First-principles data

K$_{2}$CdGeSe$_{4}$ (I$\bar{4}$2m, No. 121) | r2SCAN+rVV10 | E$_{form}$: -0.96 eV per atom
ScPt$_{5}$Al$_{2}$ (I4/mmm, No. 139) | r2SCAN | unscreened plasma frequency: 4.23 eV | rms band velocity at the Fermi level: 7.69 ×10⁵ m/s | product of resistivity and mean free path: 21.9 ×10⁻¹⁶ Ω m² | minimum plasma energy ħω_p: 3.93 eV | ω$_{p}$,max: 4.77 eV | resistivity–mean free path product along the best axis: 17.4 ×10⁻¹⁶ Ω m²
Gd (Cmme, No. 67) | r2SCAN | total magnetic moment per atom: 0.00 μB/atom; vs expt.: Gd (P63/mmc): saturation moment per atom 7.55 μB (0 K)
Mg$_{3}$Pd$_{2}$Ga$_{4}$ (C2/m, No. 12) | r2SCAN | E$_{form}$: -0.43 eV per atom
Sr$_{2}$Ni$_{3}$AgSb$_{4}$ (P$\bar{4}$m2, No. 115) | r2SCAN (remark: metallic, and in good metals electrons carry most of the heat) | ratio of bulk modulus to shear modulus: 2.51 | compressional wave velocity: 4.07 km s⁻¹ | v$_{t}$: 2.07 km s⁻¹ | Debye velocity: 2.32 km s⁻¹ | Θ$_{D}$: 247 K | minimum lattice thermal conductivity κ$_{min}$: 0.59 W m⁻¹ K⁻¹
BaCa2Au9 (R-3m) | r2SCAN | bare conduction-electron plasma energy E$_{p}$: 3.95 eV | minimum unscreened plasma energy over polarizations: 3.74 eV | plasmonic quality factor −ε$_{1}$/ε$_{2}$ at 633 nm: 1.3 | solar absorptance α$_{s}$ (opaque): 32 % | VLT (10 nm film): 45 % | hyperbolic bandwidth: 0.00 eV
Sr$_{2}$FeRhO$_{6}$ (R$\bar{3}$, No. 148) | HSE06 | computed smallest valence-to-conduction band separation at the same k-point: 0.57 eV
Zr2RuRh (P4/mmm) | r2SCAN | bare conduction-electron plasma energy E$_{p}$: 5.63 eV | minimum unscreened plasma energy over polarizations: 5.56 eV | lowest plasmon energy: 11.52 eV | solar absorptance α$_{s}$ (opaque): 43 % | VLT (10 nm film): 30 % | hyperbolic bandwidth: 0.00 eV
Pd2Cu5Si (Pbam) | r2SCAN | average net Bader charge per Pd atom: -0.56 e | average net Bader charge per Cu atom: 0.10 e | average net Bader charge per Si atom: 0.63 e
Bi$_{6}$NbO$_{12}$ (R$\bar{3}$, No. 148) | r2SCAN | C15: -5.3 GPa
SrInGa$_{3}$ (Cmcm, No. 63) | r2SCAN | E$_{form}$: -0.41 eV per atom
V$_{4}$WRu (P4/mmm, No. 123) | r2SCAN | atomic volume: 13.6 Å3/atom
RhGeS$_{3}$ (C2/m, No. 12) | r2SCAN+rVV10 shifted to the HSE06 gap | refractive index at 589 nm in a direction 11° from the a axis: 2.37 | refractive index at 589 nm at 14° to the c axis: 3.34 | refractive index n along [010] at λ = 589 nm: 3.44
CrCo$_{2}$GaC (P4/mmm, No. 123) | r2SCAN | principal EFG component V$_{zz}$ at the Cr site: -10.6 ×10²¹ V/m² | electric field gradient asymmetry η at the chromium nucleus: 0.00 | Cr quadrupolar coupling constant C$_{Q}$ (absolute value): 38.5 MHz | maximum chromium nuclear quadrupole resonance (NQR) frequency: 19.2 MHz | principal EFG component V$_{zz}$ at the Co site: 4.67 ×10²¹ V/m² | electric field gradient asymmetry η at the cobalt nucleus: 0.52
Y8NiAg2 (C2/m) | r2SCAN | N_4d(E$_{F}$) of Y in states/(eV·Y atom): 0.82 | N_3d(E$_{F}$) of Ni in states/(eV·Ni atom): 0.41 | N_4d(E$_{F}$) of Ag in states/(eV·Ag atom): 0.054
Gd7LuO12 (I212121) | r2SCAN shifted to the HSE06 gap | long-wavelength refractive index: 1.95 | optical dielectric constant: 3.82 | n(589 nm): 1.99 | long-wavelength birefringence: 0.001 | birefringence Δn at 589 nm: 0.001 | Abbe number (ν$_{d}$): 41